DFT results

- SnMnIn2Te4 (space group I-42m), (001)-plane biaxial strain: -1.6%: PBEsol strain normal to the (001) plane 1.344 %
- Ti3ZnLa2O10 (space group I-4m2), (001)-plane biaxial strain: +0.5%: PBE strain normal to the (001) plane -0.735 %
- SmPtSi3 (space group I4mm), -1% biaxial strain in the (001) plane: PBE strain normal to the (001) plane 0.911 %
- SnTiBa2O6 (space group P4/mmm), (001)-plane biaxial strain: +0.5%: PBEsol strain normal to the (001) plane -0.325 %